First-principles data

hafnium selenide (Hf₂Se₃) [Cc, #9] by r2SCAN meta-GGA → formation energy -1.4 eV/atom
Li₂ZnSiS₄ [I4̄, #82] by r2SCAN meta-GGA → formation energy -1.2 eV/atom
Cu₂HgSnSe₂S₂ [C2, #5] by r2SCAN+rVV10 → formation energy -0.4 eV/atom
rutile MnF₂ [P4₂/mnm, #136] by r2SCAN meta-GGA → formation energy -2.9 eV/atom; vs experiment: formation enthalpy = -189 kcal/mol (single crystal, 298 K)
NaBS₂ [R3̄c, #167] by r2SCAN meta-GGA → formation energy -0.9 eV/atom
Cu₃NbTe₂Se₂ [Cmm2, #35] by r2SCAN+rVV10 → formation energy -0.5 eV/atom
Hf₂PbC MAX phase by r2SCAN+rVV10 → formation energy -0.8 eV/atom
wurtzite GaAs [P6₃mc, #186] by HSE06 hybrid DFT → formation energy -0.4 eV/atom; vs experiment: GaAs (F-43m): formation enthalpy = -71 kJ/mol, or -0.368 eV/atom (298 K)
Ho₂Ge₂O₇ [P4₁2₁2, #92] by r2SCAN meta-GGA → formation energy -2.9 eV/atom
Hf₁₆Ti₁₆C₃₁S [P4/mmm, #123], spin-paired calculation by r2SCAN meta-GGA → formation energy -1.0 eV/atom
intermetallic Ta₃Ga₂ [P4/mbm, #127], spin-paired calculation by r2SCAN meta-GGA → formation energy -0.4 eV/atom
lanthanum zinc oxide (La₅Zn₂O₂) [Ima2, #46] by r2SCAN+rVV10 → formation energy -1.5 eV/atom